DFT results

At the r2SCAN+rVV10 level, the (01-12) surface of BiInSe2 (R3m) (ending in half a plane of In over Se, from the bulk band edges) shows an ionisation energy of 4.35 eV.